ScZnSi [P-6m2, no. 187] was studied in WC, where its average DOS within approximately ±0.4 eV of the Fermi level equals 0.433 states/eV per atom.
Within revTPSS, Mn3Fe3Sb2P [P-6, no. 174] is found to have an average DOS within approximately ±0.4 eV of the Fermi level of 0.569 states/eV per atom, a spin polarisation of the electronic states near the Fermi level of -15.55 % and a maximum local spin moment of 3.194 μ_B.
Zn substituting for Li in LiBi [P4/mmm] (25% Zn) was studied in rev-vdW-DF2, where its average DOS within approximately ±0.4 eV of the Fermi level equals 0.373 states/eV per atom.
Within r²SCAN, Al6N5P [P3m1, no. 156] is found to have an average DOS within approximately ±0.4 eV of the Fermi level of 0.062 states/eV per atom.
Within optB88-vdW, ordered PdTe0.5S1.5 [P21, no. 4] is found to have an average DOS within approximately ±0.4 eV of the Fermi level of 0.598 states/eV per atom.
Neutral tungsten on the iridium site in NbWIr2O8 [Cmmm, no. 65] (24-site supercell) was studied in PBEsol (remark: doubtful), where its average DOS within approximately ±0.4 eV of the Fermi level equals 0.372 states/eV per atom.
Within r²SCAN, a tantalum-for-titanium substitution in B1 TiC (site fraction 1/16) is found to have an average DOS within approximately ±0.4 eV of the Fermi level of 0.149 states/eV per atom.
La6In8ICl [I4/m, no. 87] was studied in r2SCAN+D4, where its average DOS within approximately ±0.4 eV of the Fermi level equals 0.385 states/eV per atom.
TiNbAl6 [C2/m, no. 12] was studied in PBEsol, where its average DOS within approximately ±0.4 eV of the Fermi level equals 0.318 states/eV per atom.
Within WC, a zirconium-for-lutetium substitution in B2 LuAu (x_Zr = 6.25%) is found to have an average DOS within approximately ±0.4 eV of the Fermi level of 0.586 states/eV per atom.
Zr6MnTe2 [P31m] was studied in PBE, where its average DOS within approximately ±0.4 eV of the Fermi level equals 0.849 states/eV per atom, its spin polarisation of the electronic states near the Fermi level equals -7.50 % and its maximum local spin moment equals 1.474 μ_B.
B1 HfC was studied in PBE, where its average DOS within approximately ±0.4 eV of the Fermi level equals 0.142 states/eV per atom.
Within PBEsol, Ce2LaO3 [P-3m1] is found to have an average DOS within approximately ±0.4 eV of the Fermi level of 1.297 states/eV per atom.
Within LDA, Mo3VS7Se [P3m1, no. 156] is found to have an average DOS within approximately ±0.4 eV of the Fermi level of 0.235 states/eV per atom, a spin polarisation of the electronic states near the Fermi level of -0.56 % and a maximum local spin moment of 0.089 μ_B.
tetragonal WSi2 [I4/mmm] (under +1% of biaxial strain in the (001) plane) was studied in PBE, where its average DOS within approximately ±0.4 eV of the Fermi level equals 0.137 states/eV per atom.
Within r2SCAN+rVV10, V2W2MoC3N2 [Cm, no. 8] is found to have an average DOS within approximately ±0.4 eV of the Fermi level of 0.174 states/eV per atom.